Ru(0001) (clean surface), ordered monolayer of the alcohol C10H5F17O (R-OH → RO* + ½ H2, R = 1H,1H,2H,2H-perfluorodecyl)
functional: r2SCAN+rVV10 on rev-vdW-DF2 geometries
remark: not checked against measurements; a small difference, which magnifies errors
ΔE_rxn per additional molecule for a coverage change from 2.27 to 2.65 nm⁻² (exothermic if negative): -2.8 eV
ΔE_rxn per additional molecule for a coverage change from 2.65 to 3.17 nm⁻² (exothermic if negative): -1.4 eV

hydroxylated anatase TiO2(001) slab with 4.7 terminally bound OH per nm² of surface, C atom (bonded to 3 H and C) of intact adsorbed EtOH, coverage 0.78 × 10¹⁴ cm⁻²
functional: r2SCAN ΔSCF on r2SCAN+rVV10 geometries
remark: the real surface's full reconstruction is left out
C 1s BE (vs. E_vac of the adsorbate-free surface, one-point calibration to experiment): 290.48 eV